DFT (PBEsol) run on hexagonal Co1 Cu2 Ni1 (P-6m2), aluminum-for-nickel substitution (Al_{Ni}), 1 in 9 finished: unit-cell edge length a = 2.468 Å, lattice parameter c = 8.277 Å, average nearest-neighbor distance at the 12-coordinate dopant site = 2.504 Å, change in average atomic volume = 0.653 %
HISS run on trigonal Al1 Cu1 W1 (P3_112) finished: mean density of states in a window of roughly ±0.2 eV centred on E_F = 0.296 states/eV per atom
rVV10 run on hexagonal As1 Cl1 Te1 (P6_3mc), 2D sheet, 5 layers finished: cleavage energy = 0.82 J/m²
DFT (r2SCAN) run on ferroelectric lithium metatantalate, ruthenium-for-lithium substitution (Ru_{Li}), 1 in 8 finished: unit-cell edge length a = 5.117 Å, lattice parameter c = 13.97 Å, average nearest-neighbor distance at the 6-coordinate dopant site = 2.128 Å, change in average atomic volume = 0.436 %
PET-OMat-S (machine-learned potential) run on rhombohedral Co1 Cu1 S2 (R-3m) finished: average volume per atom = 16.2 Å³ per atom
hybrid DFT (HSE06) run on orthorhombic Au1 Co1 K2 O4 (Amm2), (010) face, 4.4 Å film finished: surface formation energy = 0.17 J/m²
HSEsol run on hexagonal Hf6 Ti2 Zr1 (P6/mmm), (10-10) face, 8.4 Å film finished: work function Φ = 3.33 eV
DFT (PBEsol) run on hexagonal C3 Co1 P3 Sr3 (P6_3/m) finished: theoretical energy band gap = 0.25 eV